formula; symmetry; theory; electronic permittivity; ionic permittivity; refractive index; birefringence; reflectance below the gap; electronic polarisability [Å³ per formula unit]
Zn3Ba2As2O2; #139; r2SCAN; 8.60; 13.9; 2.93; 0.184; 0.241; 29.6